{"compound": "SrFe4Al8", "space_group": "I4/mmm", "method": "r²SCAN", "wavelength of the dip in reflectivity [nm]": 520, "reflectance at the local minimum of the reflection spectrum [%]": 46}
{"compound": "Sr₂PtAg", "space_group": "P2₁/m, monoclinic", "method": "r²SCAN", "wavelength of the dip in reflectivity [nm]": 480, "reflectance at the local minimum of the reflection spectrum [%]": 38}
{"compound": "Ca₂Co₅B₄", "space_group": "Fmmm, orthorhombic", "method": "r²SCAN", "Drude plasma energy ħΩ_p [eV]": 2.94, "Fermi-surface rms average of v_F [×10⁵ m/s]": 2.62, "λ × ρ_0 [×10⁻¹⁶ Ω m²]": 16.9, "smallest principal plasma frequency [eV]": 2.63, "Drude plasma energy (maximum over directions) [eV]": 3.10, "resistivity–mean free path product along the best axis [×10⁻¹⁶ Ω m²]": 15.5}
{"compound": "Sr₂YPd₄Sn₃", "space_group": "P4̄m2, tetragonal", "method": "r²SCAN", "electric field gradient V_zz at Sr [×10²¹ V/m²]": 2.04, "strontium electric field gradient (EFG) asymmetry parameter": 0.38, "absolute value of eQV_zz/h at the strontium nucleus [MHz]": 15.1, "frequency of the uppermost Sr NQR line [MHz]": 2.48, "electric field gradient V_zz at Y [×10²¹ V/m²]": 8.96, "yttrium electric field gradient (EFG) asymmetry parameter": 0.00}
{"compound": "stannic selenide", "space_group": "R3̄m, rhombohedral", "method": "r2SCAN+rVV10", "shear elastic modulus [GPa]": 18.3, "elastic modulus [GPa]": 45.8, "ν": 0.25, "ρ [g/cm^3]": 5.72, "K [GPa]": 23.1, "universal anisotropic index": 5.7, "experiment": "SnSe2 (trigonal, P-3m1): density 6.01 g/cm³"}
{"compound": "C4H14O6P2Sn", "space_group": "P21/c", "method": "r2SCAN+rVV10", "formation enthalpy [eV/atom]": -0.76}
{"compound": "K₃Ti₂TaO₈", "space_group": "P3̄m1, trigonal", "method": "r2SCAN shifted to the HSE06 gap", "long-wavelength refractive index": 1.87, "ε_inf": 3.50, "n at 589 nm": 1.91, "long-wavelength Δn": 0.115, "optical birefringence at 589 nm": 0.122, "Abbe number": 29}
{"compound": "Cs₃TlMo₂O₈", "space_group": "P3̄m1, trigonal", "method": "r²SCAN", "first-neighbor distance r(Mo–O) [Å]": 1.75, "first-neighbor distance r(Tl–O) [Å]": 2.79, "first-neighbor distance r(Cs–O) [Å]": 2.88}
{"compound": "Th₂OsInPb", "space_group": "P2₁/m, monoclinic", "method": "r²SCAN", "Fermi-level DOS projected onto Pb 6p orbitals (per eV per Pb atom)": 0.40}
{"compound": "MgCoF5", "space_group": "P21/c", "method": "r2SCAN+U", "energy separation to the next valence band of the same spin [eV]": 0.00}
{"compound": "C7H4AgNO5", "space_group": "P21/c", "method": "r2SCAN+rVV10", "electron effective mass m* [m_0]": 2.20}
{"compound": "Hf₂Ni₂Si₃", "space_group": "Cmcm, orthorhombic", "method": "r²SCAN", "shear elastic modulus [GPa]": 102, "elastic modulus [GPa]": 257, "ν": 0.26, "ρ [g/cm^3]": 9.26, "K [GPa]": 180, "universal anisotropic index": 0.19}
{"compound": "InTaSe₂", "space_group": "P6̄m2, hexagonal", "method": "r²SCAN", "imaginary part of the interband dielectric function at 3 eV": 8.7, "imaginary part of the interband dielectric function at 5 eV": 11}
{"compound": "Ti₂FeIr₂AuAl₂", "space_group": "P4̄m2, tetragonal", "method": "r²SCAN", "formation enthalpy [eV/atom]": -0.72}
{"compound": "ZnGa₄As₄S", "space_group": "R3m, rhombohedral", "method": "r2SCAN shifted to the HSE06 gap", "calculated E_onset − E_g [eV]": 0.13, "photon energy at which the direct absorption coefficient reaches 10 μm⁻¹ [eV]": 2.76, "589 nm absorption coefficient due to k-conserving transitions [per μm]": 3.7, "ideal solar conversion efficiency of a 0.5 micron thick PV cell without phonon-assisted absorption [%]": 27.9}
{"compound": "Sc₂Cu₃", "space_group": "Cmce, orthorhombic", "method": "r²SCAN", "Cu–Cu nearest-neighbor distance [Å]": 2.41, "first-neighbor distance r(Sc–Cu) [Å]": 2.71}
{"compound": "PdAg₇", "space_group": "Fm3̄m, cubic", "method": "r²SCAN", "Drude plasma energy ħΩ_p [eV]": 6.81, "Fermi-surface rms average of v_F [×10⁵ m/s]": 12.2, "λ × ρ_0 [×10⁻¹⁶ Ω m²]": 14.1}
{"compound": "Sr2CoF6", "space_group": "P21/c", "method": "r2SCAN+U", "spontaneous magnetization [T]": 0.26}
{"compound": "La6SnAs2Te3", "space_group": "C2/m", "method": "r2SCAN+rVV10", "average volume per atom [A^3/atom]": 32.6}
{"compound": "Sc₂IrPt₃Sn₄", "space_group": "P4̄m2, tetragonal", "method": "r²SCAN", "imaginary part of the interband dielectric function at 3 eV": 13, "imaginary part of the interband dielectric function at 5 eV": 7.8}
{"compound": "ScH2Br3", "space_group": "P63/mmc", "method": "r2SCAN+rVV10", "formation enthalpy [eV/atom]": -1.25}
{"compound": "Pd₁₉Ge₁₂", "space_group": "C2, monoclinic", "method": "r²SCAN", "Fermi-level DOS projected onto Pd 4d orbitals (per eV per Pd atom)": 0.22, "Fermi-level DOS projected onto Ge 4s orbitals (per eV per Ge atom)": 0.060, "Fermi-level DOS projected onto Ge 4p orbitals (per eV per Ge atom)": 0.36}
{"compound": "Zr₂PdPtAl₂", "space_group": "P6̄m2, hexagonal", "method": "r²SCAN", "reflectance at 450 nm [%]": 55, "reflectance at 550 nm [%]": 49, "reflectance at 633 nm [%]": 55, "reflectance at 650 nm [%]": 56}
{"compound": "Y₆SiP₂Se₃", "space_group": "C2/m, monoclinic", "method": "r²SCAN", "mean net atomic charge of Y from Bader analysis [e]": 1.78, "mean net atomic charge of Si from Bader analysis [e]": -2.14, "mean net atomic charge of P from Bader analysis [e]": -2.02, "mean net atomic charge of Se from Bader analysis [e]": -1.50}